{"compound": "LiBe3AlC2H2", "space_group": "P63mc", "method": "r2SCAN meta-GGA", "density [g/cm3]": 1.83, "signed distance to the hull of all other phases (positive above) [meV/atom]": 60, "cohesive energy of the solid [eV per atom]": 4.29}
{"compound": "Ga2Ni3Sb4", "space_group": "P21/m, monoclinic", "method": "r²SCAN+rVV10", "density [g/cm3]": 7.87, "signed distance to the hull of all other phases (positive above) [meV/atom]": 45, "cohesive energy of the solid [eV per atom]": 3.79, "electronic DOS g(EF) [per eV per atom]": 0.35}
{"compound": "V2SiO4", "space_group": "Fd-3m, cubic", "method": "r²SCAN+U", "density [g/cm3]": 4.61, "signed distance to the hull of all other phases (positive above) [meV/atom]": -43}
{"compound": "HfCO4", "space_group": "P-1, triclinic", "method": "r²SCAN+rVV10", "density [g/cm3]": 5.66, "signed distance to the hull of all other phases (positive above) [meV/atom]": 49, "cohesive energy of the solid [eV per atom]": 6.87}
{"compound": "V2FeIr", "space_group": "P4/mmm", "method": "r2SCAN meta-GGA", "density [g/cm3]": 11.06, "signed distance to the hull of all other phases (positive above) [meV/atom]": 181, "cohesive energy of the solid [eV per atom]": 5.54, "electronic DOS g(EF) [per eV per atom]": 0.72}
{"compound": "TlCo2Sc", "space_group": "Pmma, orthorhombic", "method": "DFT (PBEsol)", "density [g/cm3]": 9.39, "electronic DOS g(EF) [per eV per atom]": 1.25}
{"compound": "CsClO4", "space_group": "P4/ncc", "experiment": "CsClO4 (phase not stated): density 3.327 g/cm³ (277 K, orthorhombic)", "method": "r2SCAN meta-GGA", "density [g/cm3]": 3.50, "signed distance to the hull of all other phases (positive above) [meV/atom]": 34, "cohesive energy of the solid [eV per atom]": 2.96}
{"compound": "CuTa2B2", "space_group": "Pmmn, orthorhombic", "method": "r2SCAN meta-GGA", "density [g/cm3]": 13.00, "signed distance to the hull of all other phases (positive above) [meV/atom]": 37, "cohesive energy of the solid [eV per atom]": 7.11, "electronic DOS g(EF) [per eV per atom]": 0.22}
{"compound": "NbIn2O5", "space_group": "Pnma, orthorhombic", "method": "r2SCAN meta-GGA", "density [g/cm3]": 6.52, "signed distance to the hull of all other phases (positive above) [meV/atom]": 142, "cohesive energy of the solid [eV per atom]": 5.31, "electronic DOS g(EF) [per eV per atom]": 0.19}
{"compound": "Zr4TaWTc4C5", "space_group": "P4mm", "method": "r2SCAN meta-GGA", "density [g/cm3]": 9.79, "cohesive energy of the solid [eV per atom]": 7.38, "electronic DOS g(EF) [per eV per atom]": 0.268}
{"compound": "Tc4Mn3CaO12", "space_group": "Im-3, cubic", "method": "r²SCAN+U", "density [g/cm3]": 5.88, "signed distance to the hull of all other phases (positive above) [meV/atom]": 31}
{"compound": "FeNb2O7", "space_group": "Cmmm", "method": "r²SCAN+U+rVV10", "density [g/cm3]": 4.69, "signed distance to the hull of all other phases (positive above) [meV/atom]": 189}
{"compound": "CdAg2SiTe2Se2", "space_group": "C2, monoclinic", "method": "r²SCAN+rVV10", "density [g/cm3]": 5.73, "signed distance to the hull of all other phases (positive above) [meV/atom]": 60, "cohesive energy of the solid [eV per atom]": 3.15}
{"compound": "rutile hafnium oxide", "space_group": "P42/mnm, tetragonal", "system": "nonmagnetic calculation", "experiment": "HfO2 (phase not stated): cohesive energy 7.815 eV per atom (heats of formation); HfO2 (tetragonal, P42/nmc): density 10.01 g/cm³ (theoretical density)", "method": "r2SCAN meta-GGA", "density [g/cm3]": 9.27, "cohesive energy of the solid [eV per atom]": 7.78}
{"compound": "GeNbO4", "space_group": "Pna21, orthorhombic", "system": "nonmagnetic calculation", "method": "r2SCAN meta-GGA", "density [g/cm3]": 5.38, "cohesive energy of the solid [eV per atom]": 5.91}
{"compound": "Ba5GeN2", "space_group": "Pm, monoclinic", "method": "r2SCAN meta-GGA", "density [g/cm3]": 4.56, "signed distance to the hull of all other phases (positive above) [meV/atom]": 71, "cohesive energy of the solid [eV per atom]": 3.52, "electronic DOS g(EF) [per eV per atom]": 0.43}
{"compound": "HfMoRu", "space_group": "P4mm", "method": "r2SCAN meta-GGA", "density [g/cm3]": 12.62, "signed distance to the hull of all other phases (positive above) [meV/atom]": 156, "cohesive energy of the solid [eV per atom]": 6.52, "electronic DOS g(EF) [per eV per atom]": 0.42}
{"compound": "Cu4Bi2O", "space_group": "P21/m", "method": "r²SCAN+rVV10", "density [g/cm3]": 9.70, "signed distance to the hull of all other phases (positive above) [meV/atom]": 78, "cohesive energy of the solid [eV per atom]": 3.74, "electronic DOS g(EF) [per eV per atom]": 0.27}
{"compound": "Mg3ScAlN4", "space_group": "R-3m", "method": "r2SCAN meta-GGA", "density [g/cm3]": 3.17, "signed distance to the hull of all other phases (positive above) [meV/atom]": 84, "cohesive energy of the solid [eV per atom]": 4.82}
{"compound": "lithium metasilicate (Li2SiO3)", "space_group": "Cmc21, orthorhombic", "experiment": "density 2.478 g/cm³ (orthorhombic)", "method": "r2SCAN meta-GGA", "density [g/cm3]": 2.55, "signed distance to the hull of all other phases (positive above) [meV/atom]": -42, "cohesive energy of the solid [eV per atom]": 5.44}
{"compound": "YFeAsO6", "space_group": "P21/c", "method": "r²SCAN+U+rVV10", "density [g/cm3]": 5.09, "signed distance to the hull of all other phases (positive above) [meV/atom]": 74}
{"compound": "Ir3Ca", "space_group": "P3m1, trigonal", "method": "r2SCAN meta-GGA", "density [g/cm3]": 14.77, "signed distance to the hull of all other phases (positive above) [meV/atom]": 171, "cohesive energy of the solid [eV per atom]": 6.10, "electronic DOS g(EF) [per eV per atom]": 0.83}
{"compound": "Cu7LuO12", "space_group": "Im-3, cubic", "method": "r²SCAN+U", "density [g/cm3]": 7.13, "signed distance to the hull of all other phases (positive above) [meV/atom]": 134, "electronic DOS g(EF) [per eV per atom]": 0.12}
{"compound": "Co2FeRuS5", "space_group": "I-4", "method": "r²SCAN+rVV10", "density [g/cm3]": 5.15, "signed distance to the hull of all other phases (positive above) [meV/atom]": 93, "cohesive energy of the solid [eV per atom]": 4.61, "electronic DOS g(EF) [per eV per atom]": 0.23}